Computed values

| crystal | system | method | total (electronic + ionic) dielectric constant |
|---|---|---|---|
| wurtzite boron arsenide | +2% (0001) biaxial strain | PBE | 9.9 |